Al3Sc (Pm-3m), Pd on Sc's site at the coherent twin boundary on (111), a mirror twin, relative to its site in the bulk by r2SCAN (VASP) (remark: not checked against measurements; the reference site may not be converged; a lower structure may be missing) -> site energy at 0.0 Å from the fault center with 12 Al neighbors -0.087 eV, site energy at 2.3 Å from the fault center with 12 Al neighbors -0.210 eV, site energy at 4.7 Å from the fault center with 12 Al neighbors 0.054 eV
amorphous InGaZnO4, O atom (neighbours Ga at 1.88 Å (which has 4 O), Zn at 1.99 Å (4 O), Zn at 2.11 Å (4 O), In at 2.26 Å (5 O); 1.75 Å from the defect) at an O vacancy (charge +2; the missing O was bonded to 1 In and 2 Zn; nearest metals In at 2.2 Å, Zn at 2.4 Å, Zn at 2.5 Å, Ga at 2.7 Å and Ga at 2.8 Å) by HSE06 ΔSCF on r2SCAN geometries (remark: not checked against measurements; a learned potential made the glass; without the cell's charged background, about 0.2 eV higher per unit of positive charge) -> O 1s core-level shift (CLS) from the mean O binding energy in the pristine film 0.81 eV
vapor-phase Fe(CO)₃ splitting into neutral Fe(CO)₂ and CO fragments by r2SCAN-D4//ωB97X-D3(BJ) (remark: not checked against measurements) -> bond dissociation energy at 0 K 2.18 eV
SiH₃Cl* dissociation to SiH₂Cl* + H* over Si-terminated HfSi(210) (lattice constants b < c < a) by optB88-vdW//rev-vdW-DF2 (remark: not checked against measurements) -> ΔrE for separately adsorbed species 0.00 eV
brookite GeO2, stress-free, space group Pbca by r2SCAN+rVV10 (remark: not checked against measurements; the brookite cell's phonons weren't tested) -> min. lattice const. 4.982 Å, median of the lattice constants a, b and c 5.293 Å, longest lattice parameter 8.778 Å, volume per f.u. 28.93 Å³, maximum displacement from an ideal lattice site 0.07 Å
Ti(CH3C(CH2)CH3)(N(CH3)2)2Cl adsorbed on Al-terminated γ-TiAl(110) by rev-vdW-DF2 (remark: this method missed its lab check; some starts fell apart, so it may be short-lived) -> ΔE_form, energy zero set by solid Ti and CH₄, NH₃, HCl and H₂ gases 2.56 eV
wurtzite Al0.75Sc0.25N with Zn on 6.25% of the cation sites and compensating vacancies on 2.08% of the N sites, stress-free, one quasi-random Al33Sc12Zn3N47 cell, uniform polarization reversal through the layered hexagonal structure by r2SCAN+rVV10 (remark: not checked against measurements) -> energy barrier to polarisation reversal, ΔEb 121.3 meV per formula unit, total energy change on polarization reversal with the dopant configuration frozen 22.4 meV per formula unit
fragmentation of adsorbed SiH₃SiH₂SiH₂ into SiH₂SiH₂ and SiH₃ adspecies on Si-terminated TiSi₂(111), Strukturbericht C54 by harmonic transition-state theory on rev-vdW-DF2 (remark: this method missed its lab check on barriers) -> 200 °C forward rate constant, log10(k/s⁻¹) 8.6, 300 °C forward rate constant, log10(k/s⁻¹) 9.3, 400 °C forward rate constant, log10(k/s⁻¹) 9.7, common logarithm of the rate constant of the back reaction in s⁻¹ per site, at 300 °C and unit coverages 8.0
amorphous mixed oxide of indium, gallium and zinc in the atomic proportions 3:1:1, O atom (of a hydroxyl; neighbours In at 2.27 Å (which has 6 O), In at 2.28 Å (6 O), In at 2.62 Å (6 O); H at 0.972 Å; 0.97 Å from the defect) at interstitial H (charge +1; as a hydroxyl; nearest metals In at 2.6 Å, In at 2.6 Å, In at 3.0 Å, Ga at 3.2 Å and In at 3.8 Å), broadening width 1 eV, energies corrected to reproduce the experimental peak in ZnO by r2SCAN with a full core hole (remark: such values missed their lab check; a learned potential made the glass) -> O K-edge onset energy (σ = 0.25 Mb) 533.12 eV, center of gravity of the O K-edge absorption from 528 to 548 eV 538.78 eV, energy of the 1st of 2 peaks in the oxygen K-edge X-ray absorption spectrum 535.2 eV, position of the 2nd of 2 oxygen K-edge absorption peaks 538.7 eV
Cu substituting for W at the (103)[010] symmetric tilt grain boundary in C11b WSi2, substituting for W on the boundary plane, one solute atom per 1.00 nm² by r²SCAN (remark: not checked against measurements) -> E_seg vs. substitutional solute in bulk WSi₂ (E_seg < 0: segregation favored) 0.14 eV
amorphous mixed oxide of indium, gallium and zinc in the atomic proportions 2:2:1, O atom (of a hydroxyl; neighbours Ga at 2.06 Å (which has 5 O), Zn at 2.09 Å (5 O), Zn at 2.10 Å (4 O); H at 0.992 Å; 0.99 Å from the defect) at interstitial H (charge -1; as a hydroxyl; nearest metals Zn at 2.5 Å, Ga at 2.5 Å, In at 2.8 Å, Zn at 2.8 Å and In at 3.0 Å) by LAK on r2SCAN geometries (remark: such values missed their lab check; a learned potential made the glass; metals trap two of the electrons, and in HSE06 such forms are almost never as stable as charge +1) -> ¹⁷O NMR quadrupolar coupling parameter C_Q -4.67 MHz, EFG asymmetry parameter η 0.29
Re at the coincidence interface of Mo(110) with TiN(001), substituting on the most compressed Mo site, one solute atom per 0.84 nm², matched at 12:10 surface cells, rotated by 26.2°, TiN strained by -1.9% and -4.1% by r²SCAN (remark: not checked against measurements; an idealized interface, with no sites tried inside the TiN) -> impurity segregation energy with respect to the substitutional position in bulk Mo (negative = attractive) -0.20 eV
Si (Fd-3m), ordered alloy with Al on 1 of 16 Si sites, neutral Si15Al cell of symmetry F-43m, in tension along [111], other stresses relaxed by RPBE -> true stress at 1% tensile strain 1.19 GPa, true stress at 2.5% tensile strain 3.08 GPa, true stress at 5% tensile strain 6.38 GPa, true stress at 7.5% tensile strain 9.63 GPa, true stress at 10% tensile strain 12.6 GPa, true stress at 12.5% tensile strain 15.0 GPa
4H-silicon carbide (#186), Cl_C-V_C complex, at two h-type C lattice sites, spin moment 0 μB in the +1 charge state and 1 μB in the 0 charge state by HISS (remark: such values missed their lab check) -> energy released on relaxing charge state +1 from the equilibrium geometry of charge state 0 to its own 0.82 eV, S (q = +1, from the q = 0 geometry) 14, effective vibrational energy ħΩ of the charge +1 state along the +1/0 configuration coordinate 54 meV, energy released on relaxing charge state 0 from the equilibrium geometry of charge state +1 to its own 0.58 eV, S (q = 0, from the q = +1 geometry) 11, effective vibrational energy ħΩ of the charge 0 state along the +1/0 configuration coordinate 50 meV
pentatitanium trisilicide (#193), substitutional Si on the Ti sublattice paired with a single Ti vacancy by r²SCAN (remark: not checked against measurements; a lower path may exist; uses lower magnetic states in which it wasn't relaxed) -> migration volume ΔVm along [001] -1.1 Å³, harmonic TST attempt frequency (Vineyard) for hops along c 59 THz, magnitude of the imaginary frequency at the saddle point along c 3.2 THz
TiAlN₂ (#141), point defect Ru_N, ordered phase of the alloy by PBEsol on r2SCAN geometries (remark: not checked against measurements) -> dissolution energy of Ru with bulk Ru and N₂ as reference states 9.13 eV
Mo(110) (clean surface), full inhibitor layer of butanoic acid (bound by nPrCOOH → C4H7O* + O* + ½ H2), grafting density 3.9 molecules/nm², 1.54 nm² simulation cell by r2SCAN+rVV10 (remark: the first product reacted further) -> workfunction 3.97 eV
the reaction Co(CH2CHCH2)(CO)* → Co(CH2CHCH2)* + CO* on Co/Si-terminated CoSi(100) by harmonic transition-state theory on rev-vdW-DF2 (remark: this method missed its lab check on barriers) -> 200 °C forward rate constant, log10(k/s⁻¹) 9.4, 300 °C forward rate constant, log10(k/s⁻¹) 10.2, 400 °C forward rate constant, log10(k/s⁻¹) 10.7, common logarithm of the rate constant of the back reaction in s⁻¹ per site, at 300 °C and unit coverages 8.4
Si-N bond scission by aqueous HF in Si(NH₂)₃-N(SiH₃)₂ (a model cluster for Si3N4), 3 added explicit waters, c(etchant) = 1 mol/L, along the associative path by ωB97M-V/SMD//B3LYP-D4 (remark: this method missed its lab check) -> electronic energy of INT3 (adduct) relative to the separated reactants -132.7 kJ mol⁻¹, electronic energy of the fourth transition state relative to the separated reactants (2 H transfers) -50.4 kJ/mol, relative electronic energy of intermediate 4 (adduct, separated reactants = 0) -73.0 kJ mol⁻¹, TS5 electronic energy for the Si–N scission step referenced to the reactants at infinite separation -69.1 kJ mol⁻¹, electronic energy of the post-reaction complex with respect to the separated reactants -141.8 kJ mol⁻¹
initially bare Cu(110), after adsorbing 8.4 O per nm², removal of one surface atom as CuO(g), 0.72 nm² cell by r2SCAN+rVV10 (remark: not checked against measurements; a rebuilt layer, which a real surface needn't reach; an upper bound) -> minimum removal energy over the sites sampled, any ligands coming from the surface 5.81 eV
GaN:Sc (16.7 cat%), layered hexagonal structure with the layers fixed flat, in-plane lattice fixed to that of wurtzite (0001) at 0% biaxial strain, one Ga₄₀Sc₈N₄₈ special quasirandom structure by LDA (remark: the same calculation in HSE06 missed its lab check) -> calculated Eg (counting any defect levels) 2.21 eV
alpha-quartz SiO2 (P3221), Ag on Si's site, charge 0, spin 1/2, about C2 symmetry, nucleus: Si with 4 O at 1.60 to 1.62 Å, 3.6 Å from the atom with the most spin, mean of 2 alike by HSE06 (remark: HSE06, which gave the structure, may spread the hole too far; the isotropic part lacks core polarization) -> eigenvalue of A(²⁹Si) closest to zero -6.63 MHz, ²⁹Si hyperfine parameter A2 (principal values ordered by magnitude) -6.86 MHz, ²⁹Si A-tensor eigenvalue of greatest magnitude -8.27 MHz
(101̄0) surface of wurtzite ZnO with 0.7 HBr per nm² adsorbed on the bare surface, periodic surface cell, 1.34 nm² in area by HSE06//r2SCAN+rVV10 -> E_HOMO of the slab (vs. vacuum level) -6.86 eV, lowest unoccupied state of the slab, referenced to the vacuum level -4.30 eV
additional lanthanum atom in the amorphous Si₂N₂O matrix, in charge state +1, mean value across supercells by r²SCAN (remark: not checked against measurements; a learned potential made the glass; the guest binds to a flaw of the glass in some cells; a lower path may be missing) -> migration barrier over 10 Å from the lowest-energy site 6.50 eV
Σ43 (335)[1-10] symmetric tilt grain boundary in diamond-cubic C by r²SCAN (remark: not checked against measurements) -> W_sep (to plain, relaxed crystal faces) 8.87 J/m², energy per unit area to cleave the defect-free crystal along the boundary planes 11.06 J/m²
electron ionization of gaseous GeI with loss of a neutral iodine atom to leave Ge⁺ + 2e⁻ by r2SCAN-D4//ωB97X-D3(BJ) (remark: not checked against measurements) -> thermochemical threshold at 0 K 10.98 eV
vapor-phase conversion of MoOCl₄ and Al(CH₃)₃ into MoO(CH₃)Cl₃ and Al(CH₃)₂Cl by exchange of ligands by ωB97X-D3(BJ) -> molar entropy of the transition structure for elementary step 2 of 2 on the singlet PES relative to the separated reactants (298 K, 1 bar) -189.6 J/(mol K), ZPE contribution to ΔH‡ referenced to infinitely separated reactants (singlet channel, step 2 of 2) 8.2 kJ mol⁻¹
a single Rh adatom on bare α-Al2O3(0001) by HSE06+D3(BJ)//r2SCAN+rVV10 (remark: the same calculation in r2SCAN+rVV10 missed its lab check on metal adatoms) -> Ead, free-atom reference (negative for exothermic adsorption) -1.914 eV
bare TiN(100) slab, reaction [C2H3O2]* + Mo(C6H6)2 → [C2H3O2]Mo(C6H6)* + C6H6 at a full inhibitor layer of acetic acid (bound by AcOH → C2H3O2* + ½ H2; 5.6 per nm²), less one molecule per cell,, 1.78 nm² of surface per supercell by optB88-vdW//r2SCAN+rVV10 (remark: not checked against measurements; a structure isn't fully relaxed) -> E(separated products) − E(separated reactants) -0.93 eV
zircon-type hafnium orthosilicate, point defect Al_Si, charge 0, spin 1/2, about Cs symmetry, nucleus: Hf with 8 O at 2.09 to 2.35 Å, 2.35 Å from the atom with the most spin by r2SCAN on HSE06 geometries (remark: a lower, rearranged state exists; the isotropic part lacks core polarization) -> ¹⁷⁷Hf isotropic hyperfine parameter a_iso -9.27 MHz, ¹⁷⁷Hf dipolar HFC A_dip (A∥ = A_iso + 2A_dip) -0.50 MHz
amorphous indium-zinc oxide (1:1 In:Zn), Zn atom (bonded to 4 O at 1.87 to 2.09 Å), no defects, quench #4 by r²SCAN (remark: such values missed their lab check; a learned potential made the glass) -> ⁶⁷Zn NMR quadrupolar coupling parameter C_Q 28.5 MHz, EFG asymmetry parameter η 0.72
cation–anion codoped Pca2₁ HfO₂ (La on 12.5% of cation sites, F on 6.25% of anion sites), all stresses relaxed to zero, one SQS model Hf₂₈La₄O₆₀F₄, homogeneous (not domain-wall) switching with polar and spacer layers swapped by GGA-PBEsol (remark: not checked against measurements) -> total energy change on polarization reversal with the dopant configuration frozen 67.9 meV per formula unit, spontaneous polarization Ps (half the switched charge along c) 43.9 μC/cm2